Computed values

1. rock salt AlP (Fm-3m): r²SCAN calculated band gap 0.0 eV [expt.: AlP (F-43m): band gap 2.45 eV (300 K, indirect)]